{"formula": "Si on Ta's site in a stack of amorphous Ta2O5 between TiN(001) electrodes with 5.2 more O per nm²", "case": "2.7 Å from the electrode's outer plane at interface 1, at a site bonded to 1 N + 6 O, 8.6×10¹³ per cm²", "xc": "DFT (PBEsol)", "remark": "one site in one model", "electron transfer to the electrode from the defect (QTAIM/Bader), number of electrons": -0.45, "charge state of the Si atom by Bader charge partitioning [e]": 3.22}
{"formula": "substitutional Ti on the Si site in an a-HfO2/a-SiO2 stack between TiN(001) electrodes with an excess of 1.7 O per nm²", "case": "2.8 Å from the electrode's outer plane at interface 2 (with the amorphous SiO2), at a site bonded to 4 O, 8.6×10¹³ per cm²", "xc": "DFT (r2SCAN)", "remark": "one site in one model", "electron transfer to the electrode from the defect (QTAIM/Bader), number of electrons": 0.02, "nearest-neighbor distance of the Ti atom, to O [angstrom]": 1.720, "charge state of the Ti atom by Bader charge partitioning [e]": 2.25}